1. diruthenium trisilicide (Ru2Si3) (I4/mmm), in the Ru2Al3 lattice: r²SCAN (remark: doubtful: a missing or small moment may come from starting with too little spin, or none) lowest ω_opt(Γ) (< 0 if imaginary) 35.16 cm⁻¹
2. MoN2 (P-6m2), -3% biaxial strain in the (0001) plane, other dimensions held: GGA-PBEsol lowest ω_opt(Γ) (< 0 if imaginary) 615.1 cm⁻¹
3. MnCoRuSn (Pmmm): HSE (remark: doubtful) lowest ω_opt(Γ) (< 0 if imaginary) 112.3 cm⁻¹
4. ordered Ga0.25Al0.75P0.75Sb0.25 (Amm2): GFN1-xTB (tight binding) lowest ω_opt(Γ) (< 0 if imaginary) 29.81 cm⁻¹
5. Rh2O3(II)-type indium sesquioxide, +1.5% isotropic strain within the (010) plane: r²SCAN lowest ω_opt(Γ) (< 0 if imaginary) 93.98 cm⁻¹
6. FrInTe2 (P6_3/mmc), in the FrLuTe2 lattice: GGA-PBEsol lowest ω_opt(Γ) (< 0 if imaginary) 24.25 cm⁻¹
7. WV2C3 (Amm2): PET-OMat-S (machine-learned potential) lowest ω_opt(Γ) (< 0 if imaginary) 160.1 cm⁻¹
8. Pt6InGe (I-42m): GGA-PBEsol lowest ω_opt(Γ) (< 0 if imaginary) 25.72 cm⁻¹